Computed values

r2SCAN+rVV10 predicts that (cyclopentadienyl)tris(dimethylamido)hafnium adsorbed on a full inhibitor layer of isopropanol (bound by iPrOH → C3H7O* + ½ H2; 4.0 per nm²), less one molecule per cell, on bare W(110) (1.48 nm² cell) has a closest Hf···H contact, Hf of the molecule to H of an inhibitor of 3.00 Å, an elevation of the precursor's Hf above the highest non-hydrogen atom of the undisturbed layer of 3.2 Å and a total Bader charge of the adsorbed molecule of 0.01 e. r2SCAN+rVV10 gives tetrakis(dimethylamido)hafnium adsorbed on a full inhibitor layer of butanethiol (bound by BuSH → C4H9S* + ½ H2; 5.9 per nm²), less one molecule per cell, on bare (110) face of molybdenum (1.54 nm² surface unit cell) a closest Hf···H contact, Hf of the molecule to H of an inhibitor of 3.19 Å, an elevation of the precursor's Hf above the highest non-hydrogen atom of the undisturbed layer of 3.4 Å and a total Bader charge of the adsorbed molecule of 0.02 e.